A (11-20) film of LaTaSi3 (about 9 Å thick (on the ordered crystal's own axes), with Ge for the outermost Si) was studied in HISS, where its near-Fermi-level density of states (DOS, window half-width ≈ 0.2 eV) equals 0.501 states/eV per atom.
Within r2SCAN, Ba2CaRuO6 (Fm-3m) (remark: not the ground state) is found to have a near-Fermi-level density of states (DOS, window half-width ≈ 0.2 eV) of 0.488 states/eV per atom, a DOS spin polarization near EF of 100 % and a largest local magnetic moment (spin contribution) of 1.202 μB.
The (100) surface plane of SrMg₂PtIn (I4mm) (t_film = 8.7 Å) was studied in HSE06, where its near-Fermi-level density of states (DOS, window half-width ≈ 0.2 eV) equals 0.500 states/eV per atom.
Within r2SCAN, the (101) surface plane of Nb₃B₂ (P4/mbm) (t_film = 7.2 Å) is found to have a near-Fermi-level density of states (DOS, window half-width ≈ 0.2 eV) of 0.509 states/eV per atom.